Simulation summary

Formula  Symmetry  System  Functional  Remark  Result
CaNiIn4  Cmcm  -  r2SCAN + SOC  not checked against measurements  ballistic conductance per area (across the (111) plane) 0.513 ×10¹⁵ S/m²; ballistic conductance per area (mean over all planes) 0.459 ×10¹⁵ S/m²
Nb7B4C4  Immm  r2SCAN structure, axes a < b < c  HSE06  -  ballistic conductance per area (across the (111) plane) 0.430 ×10¹⁵ S/m²
CaAg2  Imma  -  RPBE  not checked against measurements  ballistic conductance per area (across the (111) plane) 0.510 ×10¹⁵ S/m²; ballistic conductance per area (mean over all planes) 0.477 ×10¹⁵ S/m²